Simulation summary

An O atom (neighbours In at 2.03 Å (which has 4 O), In at 2.15 Å (5 O), In at 2.36 Å (6 O); 1.37 Å from the defect) at an O vacancy (charge +2; the missing O was bonded to 3 In; nearest metals In at 2.1 Å, In at 2.3 Å, In at 2.5 Å, In at 2.9 Å and In at 3.4 Å) in amorphous phase of In-Ga-Zn-O with 10:1:1 cation stoichiometry was studied in r2SCAN with half a core hole (remark: such values missed their lab check; a learned potential made the glass), where its oxygen K-edge absorption threshold shift ΔE relative to the same atom in the absence of the defect equals -0.78 eV and its change in oxygen K-edge X-ray absorption centroid energy from that of the same atom without the defect equals -0.84 eV.
Within r2SCAN, F at the Σ3(111)[1-10] coherent twin boundary in fcc Cu (substitutional at Cu site, 6.02 solute atoms/nm²) (remark: the solute's site lies off the boundary plane) is found to have a smallest distance between an fluorine atom and any copper atom of 2.28 Å, a QTAIM (Bader) atomic charge of the F solute of -0.75 e and a normal expansion relative to the clean grain boundary of 0.03 Å.